1. Pd(IO3)2 in Pbca, geometry: r2SCAN-rVV10: HSE06 with spin-orbit coupling calculated band gap 2.82 eV